{"compound": "C2H9N4O4P", "space_group": "#9", "method": "optB88-vdW", "calculated smallest direct gap [eV]": 4.973}
{"compound": "In3B2Sb3P2", "space_group": "#12", "method": "r²SCAN", "remark": "doubtful", "average DOS within approximately ±0.2 eV of the Fermi level [states/eV per atom]": 0.425}